Calculated properties

RPBE gives Co(0001) with 25% of its top-layer atoms replaced by Si (remark: the added element's arrangement is assumed) an εd (surface-layer Co, EF = 0) of -1.38 eV.